rMS-RPBEl predicts that the (101) facet of Ti3Rh2Pd (P4/mmm, no. 123) (11.2 Å film) has a work function φ of 3.83 eV.
r2SCAN predicts that the neutral point defect V_Pt (13-fold site) in SrCaPt8B2 (P-31m, no. 162) (36-atom cell, from the pure elements) has a ΔE_f of 1.81 eV.
r2SCAN gives the point defect Ti_Si in elemental silicon-III (1 in 64) a unit-cell parameter a of 6.644 Å, a mean dopant-site bond length (CN = 4) of 2.532 Å and a change in cell volume per atom of -0.116 %.
MGGAC predicts that BaFe2Ga5 (C2/m, no. 12) has a magnetic moment per atom of 0.53 μB per atom.
HSE12s gives the neutral point defect V_Ti in Ti4TaN4 (I4/m, no. 87) (36-atom cell) a mean density of states in a window of roughly ±0.4 eV centred on E_F of 0.339 states/eV per atom.
r2SCAN+SOC predicts that the neutral point defect Hf_Sc in Sc3Hf5N8 (R-3m, no. 166) (32-atom cell) has a mean density of states in a window of roughly ±0.4 eV centred on E_F of 0.262 states/eV per atom.
r2SCAN predicts that the point defect Hg_In in LiZrPdIn (F-43m, no. 216) (1 in 8) has a ΔE_sub of 1.11 eV.
r2SCAN gives the (010) facet of CuInGa3 (P21/m, no. 11) (3.9 Å film) (remark: doubtful) a mean density of states in a window of roughly ±0.2 eV centred on E_F of 0.301 states/eV per atom.
r2SCAN predicts that the point defect P_Mg in pyrite-type magnesium dioxide (1 in 8) has a unit-cell parameter a of 4.798 Å, a mean dopant-site bond length (CN = 6) of 1.719 Å and a change in cell volume per atom of -1.723 %.
LDA gives B4PN3 (Imm2) a ΔE_f of -0.83 eV atom⁻¹.
BLYP predicts that HgSnS (P-1, no. 2) has a calculated energy gap between occupied and unoccupied states of 0.000 eV.
HSE06 predicts that the (010) surface of KTl2Br3 (Immm) (16.4 Å film) has a calculated band gap E_g of 3.90 eV.
PET-OMat-S (machine-learned potential) gives the neutral point defect V_Cl in Cs2KRhCl6 (Fm-3m, no. 225) (40-atom cell, from the pure elements) a ΔE_f of 2.33 eV.
BEEF-vdW predicts that the point defect Na_Sr in SrCaGe (P31m, no. 157) (1 in 9) (remark: doubtful: it includes the strain energy of another functional's geometry) has a ΔE_sub of 0.95 eV.
rVV10 gives an atomically thin sheet of Zr2SSe2Te (Cm, no. 8) (2 layers) a cleavage energy E_cl of 0.40 J m⁻².
SevenNet-0 (machine-learned potential) predicts that a neutral Ti-on-Ge antisite in Na2TiGeO5 (P4/nmm) (36-atom cell, from the pure elements) has a ΔE_f of -3.90 eV.
HSE06 predicts that the (010) facet of ordered Tl2S0.5Se0.5 (C2/m, no. 12) (6.5 Å film) has a calculated minimum direct energy gap of 1.160 eV.
PBEsol gives Na2LiRh3S6 (R-3, no. 148) a ΔE_f of -0.84 eV atom⁻¹.
HSE06 gives the (110) facet of Heusler ScPd2Sn (Fm-3m, no. 225) (6.9 Å film) a work function φ of 3.96 eV.
PBEsol gives the (10-10) facet of TaAs (tantalum monoarsenide) (P63/mmc, no. 194) (8.7 Å film) a γ_surf of 1.76 J m⁻².
r2SCAN gives Al3GaSi2O10 (Cm, no. 8) a ⟨ε_∞⟩ of 3.072 and a long-wavelength refractive index n_∞ averaged over polarisation directions of 1.753.
PET-OMat-S (machine-learned potential) predicts that the point defect Ga_Zn in Sr3Pt7Zn2 (C2/m, no. 12) (1 in 6) has a ΔE_sub of -0.34 eV.
LDA predicts that ScAgGe (P-62m, no. 189) has a mean density of states in a window of roughly ±0.2 eV centred on E_F of 0.192 states/eV per atom.
HISS predicts that a (101) surface slab of Nb5Ga3 (about 11 Å thick) has a work function φ of 4.12 eV.